pristine Ni(111), ordered monolayer of the thiol C10H5F17S (R-SH → RS* + ½ H2, R = 1H,1H,2H,2H-perfluorodecyl), molecular coverage 3.21 nm⁻², 1 per periodic cell by rev-vdW-DF2 (remark: this kind of calculation missed its lab check; such tilts were far too large) => θ<sub>tilt</sub> of the chains (vs surface normal) 43 deg
hydroxylated monoclinic ZrO2(-111), with 4.5 bridging OH per nm², ordered monolayer of the silanetriol C4H12O3Si (O-H* + R-Si(OH)3 → O-Si(OH)2R* + H2O, R = butyl), 2.25 molecules per nm², 1 per cell by rev-vdW-DF2 (remark: this kind of calculation missed its lab check; such tilts were far too large; the silanes aren't cross-linked; protons moved, so the layer isn't quite the equation's product; includes a rearrangement of the surface) => θ<sub>tilt</sub> of the chains (vs surface normal) 74 deg